Calculated properties

| Formula | Space group | Case | Theory | Remark | Surface energy [J/m²] |
|---|---|---|---|---|---|
| orthorhombic YCoNi(031) surface | #74 | - | DFT (r2SCAN) | - | 1.60 |
| Cu3Be | P4/mmm | (101) surface | DFT (r2SCAN) | - | 1.91 |
| half-Heusler LiCdSb(211) surface | - | - | DFT (r2SCAN) | - | 0.54 |
| tetragonal ScCu2Si2(103) surface | #139 | - | DFT (r2SCAN) | - | 1.42 |
| orthorhombic MnFeGa(103) surface | #62 | - | DFT (r2SCAN) | - | 1.66 |
| hexagonal NaNbO2(0001) surface | #194 | - | DFT (r2SCAN) | - | 1.16 |
| FeCo10B3 | Fm-3m | (100) surface | DFT (r2SCAN) | - | 2.72 |
| orthorhombic Nb3N2(011) surface | #71 | - | DFT (r2SCAN) | - | 2.32 |
| monoclinic KNaMg2Si4O10F2(001) surface | #12 | - | DFT (r2SCAN) | may be polar | 1.04 |
| Li2Mo3S4 | P1 | (100) surface | r2SCAN+rVV10 | may be polar | 0.79 |
| cubic Mn6FeGaN2(111) surface | #225 | - | DFT (r2SCAN) | - | 1.81 |
| orthorhombic CaNiGa2(130) surface | #63 | without spin polarization | DFT (r2SCAN) | - | 1.05 |
| orthorhombic Ho4InSe2(130) surface | #63 | - | r2SCAN+rVV10 | - | 0.95 |
| barite (BaSO4) | - | (210) surface | DFT (r2SCAN) | - | 0.40 |
| tetragonal Sc2CoZn(102) surface | #123 | - | DFT (r2SCAN) | - | 1.56 |
| orthorhombic perovskite LaScO3(101) surface | - | - | DFT (r2SCAN) | - | 1.42 |